{"formula": "Ti3S3Se2Te", "sg": "No. 146", "case": "pressurized to 1.5 GPa", "xc": "HSE06+D3(BJ)", "average DOS within approximately ±0.2 eV of the Fermi level [states/eV per atom]": 0.153}
{"formula": "LaRu2Zn2C", "sg": "No. 123", "xc": "LDA", "average DOS within approximately ±0.2 eV of the Fermi level [states/eV per atom]": 0.520}
{"formula": "BaMgPd2Zn2", "sg": "P-3m1", "case": "-0.5% biaxial strain in the (11-20) plane", "xc": "r²SCAN", "average DOS within approximately ±0.2 eV of the Fermi level [states/eV per atom]": 0.412, "E_strain [meV atom⁻¹]": 0.257, "average in-plane stress (tensile positive) [GPa]": -0.377}
{"formula": "IrCo4", "sg": "No. 166", "xc": "HSE06", "average DOS within approximately ±0.2 eV of the Fermi level [states/eV per atom]": 0.426, "spin polarisation of the electronic states near the Fermi level [%]": -48.58, "maximum spin magnetic moment on a single atom [μB]": 2.166}